{"formula": "amorphous In-Ga-Zn-O (In:Ga:Zn = 2:1:2)", "case": "Zn atom (bonded to 4 O at 1.91 to 2.09 Å), quenched structure 7, no defects", "xc": "HSE06 on r²SCAN geometries", "remark": "such values missed their lab check; a learned potential made the glass; the sign means little, as η is near 1", "quadrupole coupling C_Q of ⁶⁷Zn [MHz]": -27.5}
{"formula": "amorphous Ga-Zn oxide (Ga:Zn = 1:1)", "case": "Zn atom (bonded to 4 O; 2.95 Å from the defect) at an O vacancy (charge +2; the missing O was bonded to 3 Ga; nearest metals Ga at 1.8 Å, Ga at 2.2 Å, Ga at 2.5 Å, Zn at 2.9 Å and Zn at 3.8 Å)", "xc": "HSE06 on r²SCAN geometries", "remark": "such values missed their lab check; a learned potential made the glass; includes a lasting rearrangement of the glass", "quadrupole coupling C_Q of ⁶⁷Zn [MHz]": -24.8}
{"formula": "In-Zn-O in the amorphous phase (In:Zn at. ratio 1:3)", "case": "Zn atom (bonded to 4 O at 1.94 to 2.10 Å) (the lower in coupling of 2 such), quenched structure 5, no defects", "xc": "HSE06 on r²SCAN geometries", "remark": "such values missed their lab check; a learned potential made the glass; the sign means little, as η is near 1", "quadrupole coupling C_Q of ⁶⁷Zn [MHz]": -21.5}
{"formula": "Ga-Zn-O in the amorphous phase (Ga:Zn at. ratio 1:5)", "case": "Zn atom (bonded to 5 O; 3.44 Å from the defect) at an O vacancy (charge 0; the missing O was bonded to 1 Ga and 3 Zn; nearest metals Ga at 1.4 Å, Zn at 1.7 Å, Zn at 2.0 Å, Zn at 2.3 Å and Zn at 3.4 Å)", "xc": "HSE06 on r²SCAN geometries", "remark": "such values missed their lab check; a learned potential made the glass", "quadrupole coupling C_Q of ⁶⁷Zn [MHz]": -11.7}
{"formula": "amorphous In-Ga-Zn oxide (In:Ga:Zn = 1:3:6)", "case": "Zn atom (bonded to 4 O at 1.94 to 2.03 Å), defect-free, quenched sample 5", "xc": "r2SCAN meta-GGA", "remark": "such values missed their lab check; a learned potential made the glass", "quadrupole coupling C_Q of ⁶⁷Zn [MHz]": -21.2, "field-gradient asymmetry η": 0.55}
{"formula": "Ga-Zn-O in the amorphous phase (Ga:Zn at. ratio 2:1)", "case": "Zn atom (bonded to 4 O at 1.89 to 2.12 Å), quenched structure 6, no defects", "xc": "r2SCAN meta-GGA", "remark": "such values missed their lab check; a learned potential made the glass; the sign means little, as η is near 1", "quadrupole coupling C_Q of ⁶⁷Zn [MHz]": 17.7, "field-gradient asymmetry η": 0.93}
{"formula": "In-Zn-O in the amorphous phase (In:Zn at. ratio 1:5)", "case": "Zn atom (bonded to 4 O; 2.09 Å from the defect) at an O vacancy (charge +2; the missing O was bonded to 4 Zn; nearest metals Zn at 2.1 Å, Zn at 2.4 Å, Zn at 2.5 Å, Zn at 3.1 Å and Zn at 3.2 Å)", "xc": "HSE06 on r²SCAN geometries", "remark": "such values missed their lab check; a learned potential made the glass; includes a lasting rearrangement of the glass", "quadrupole coupling C_Q of ⁶⁷Zn [MHz]": 39.2}
{"formula": "amorphous In-Ga-Zn-O (In:Ga:Zn = 1:1:4)", "case": "Zn atom (bonded to 4 O; 3.33 Å from the defect) at an O vacancy (charge +2; the missing O was bonded to 2 In and 2 Zn; nearest metals Zn at 2.2 Å, Zn at 2.2 Å, Ga at 2.7 Å, In at 2.8 Å and In at 2.9 Å)", "xc": "HSE06 on r²SCAN geometries", "remark": "such values missed their lab check; a learned potential made the glass", "quadrupole coupling C_Q of ⁶⁷Zn [MHz]": 25.4}
{"formula": "In-Zn-O in the amorphous phase (In:Zn at. ratio 2:1)", "case": "Zn atom (bonded to 4 O; 3.75 Å from the defect) at two interstitial H from a split H2 (charge 0; as one H on metal and a hydroxyl; the metals nearest to either H are Zn at 1.7 Å, In at 2.1 Å, In at 2.6 Å, In at 2.8 Å and In at 2.9 Å)", "xc": "LAK on r²SCAN geometries", "remark": "such values missed their lab check; a learned potential made the glass", "quadrupole coupling C_Q of ⁶⁷Zn [MHz]": 21.1}
{"formula": "amorphous In-Ga-Zn-O (In:Ga:Zn = 5:1:3)", "case": "Zn atom (bonded to 4 O at 1.90 to 2.10 Å), quenched structure 6, no defects", "xc": "r2SCAN meta-GGA", "remark": "such values missed their lab check; a learned potential made the glass", "quadrupole coupling C_Q of ⁶⁷Zn [MHz]": -28.3, "field-gradient asymmetry η": 0.82}
{"formula": "In-Zn-O in the amorphous phase (In:Zn at. ratio 1:2)", "case": "Zn atom (bonded to 4 O; 3.61 Å from the defect) at interstitial H (charge -1; as H on metal; nearest metals Zn at 1.7 Å, Zn at 1.8 Å, In at 2.9 Å, Zn at 3.0 Å and Zn at 3.2 Å)", "xc": "HSE06 on r²SCAN geometries", "remark": "such values missed their lab check; a learned potential made the glass; usually not the lowest form at this charge", "quadrupole coupling C_Q of ⁶⁷Zn [MHz]": -15.6}
{"formula": "amorphous In-Ga-Zn-O (In:Ga:Zn = 3:2:1)", "case": "Zn atom (bonded to 4 O; 3.31 Å from the defect) at an O vacancy (charge 0; the missing O was bonded to 1 In, 2 Ga and 1 Zn; nearest metals In at 1.6 Å, Ga at 1.6 Å, Ga at 2.7 Å, Zn at 3.1 Å and Ga at 3.2 Å)", "xc": "HSE06 on r²SCAN geometries", "remark": "such values missed their lab check; a learned potential made the glass; the structure isn't a minimum in HSE06", "quadrupole coupling C_Q of ⁶⁷Zn [MHz]": 26.3}
{"formula": "amorphous In-Ga-Zn-O (In:Ga:Zn = 5:1:6)", "case": "Zn atom (bonded to 3 O at 1.82 to 2.06 Å), quenched structure 5, no defects", "xc": "HSE06 on r²SCAN geometries", "remark": "such values missed their lab check; a learned potential made the glass; the sign means little, as η is near 1", "quadrupole coupling C_Q of ⁶⁷Zn [MHz]": 52.4}
{"formula": "amorphous In-Ga-Zn-O (In:Ga:Zn = 1:3:2)", "case": "Zn atom (bonded to 5 O at 1.95 to 2.32 Å), quenched structure 6, no defects", "xc": "r2SCAN meta-GGA", "remark": "such values missed their lab check; a learned potential made the glass", "quadrupole coupling C_Q of ⁶⁷Zn [MHz]": -22.6, "field-gradient asymmetry η": 0.33}
{"formula": "Ga-Zn-O in the amorphous phase (Ga:Zn at. ratio 1:2)", "case": "Zn atom (bonded to 4 O; 2.94 Å from the defect) at an O vacancy holding two H (charge +2; as one H on metal and a hydroxyl; the missing O was bonded to 1 Ga and 3 Zn; nearest metals Zn at 1.7 Å, Zn at 2.0 Å, Zn at 2.9 Å, Ga at 3.0 Å and Zn at 3.1 Å)", "xc": "HSE06 on r²SCAN geometries", "remark": "such values missed their lab check; a learned potential made the glass; includes a lasting rearrangement of the glass", "quadrupole coupling C_Q of ⁶⁷Zn [MHz]": 20.3}
{"formula": "amorphous In-Ga-Zn-O (In:Ga:Zn = 2:1:3)", "case": "Zn atom (bonded to 4 O; 3.10 Å from the defect) at an O vacancy holding one H (charge +1; as H on metal; the missing O was bonded to 1 In, 1 Ga and 1 Zn; nearest metals Zn at 1.9 Å, In at 2.2 Å, In at 3.0 Å, Zn at 3.1 Å and Zn at 3.1 Å)", "xc": "HSE06 on r²SCAN geometries", "remark": "such values missed their lab check; a learned potential made the glass; includes a lasting rearrangement of the glass; the sign means little, as η is near 1", "quadrupole coupling C_Q of ⁶⁷Zn [MHz]": -18.2}